First-principles data

Within r2SCAN, Ba₂P [I4/mmm] is found to have a cell length a of 4.934 Å, a c-axis length of 17.67 Å, a density of 4.718 g/cm3, a ⟨dNN⟩ of 3.286 Å and an average distance from P to its 9 nearest neighbors of 3.475 Å.
AgLiO [F4̄3m] was studied in r2SCAN, where its cell length a equals 5.343 Å, its density equals 5.695 g/cm3 and its ⟨dNN⟩ equals 2.314 Å.
BeCdSe2 [C2] was studied in r2SCAN, where its cell length a equals 5.534 Å, its unit-cell edge length b equals 5.532 Å, its c-axis length equals 5.874 Å, its density equals 5.160 g/cm3, its ⟨dNN⟩ equals 2.373 Å and its average distance from Cd to its 4 nearest neighbors equals 2.623 Å.
Within r2SCAN, AlIn₂Sc₂N₅ [R3̄m] is found to have a cell length a of 3.183 Å, a c-axis length of 38.67 Å, a density of 6.117 g/cm3, a ⟨dNN⟩ of 2.227 Å, a shortest In–X distance (X in the first shell) of 2.294 Å and a maximum first-shell In–neighbour separation r_max of 2.299 Å.